According to r²SCAN, La2Ga6Al (space group P-3m1) has a reflectance (450 nm) of 63 %, a reflectance (550 nm) of 65 %, a reflectance (633 nm) of 64 % and a reflectance (650 nm) of 63 %.

At the r²SCAN level, L-Mg2NF shows a bulk over shear modulus of 1.44, a longitudinal sound speed of 8.39 km/s, a transverse sound speed of 5.04 km/s, a mean sound speed of 5.58 km/s, a Debye temperature of 748 K and a minimum lattice thermal conductivity of 2.1 W/(m K).

According to r²SCAN, CaRuSi (space group P4/nmm, no. 129) has a resistivity times mean free path along worst axis of 72.5 ×10⁻¹⁶ Ω m².

At the r2SCAN+U level, Mn3OF6 (space group P1, no. 1) shows a formation energy of -2.64 eV/atom.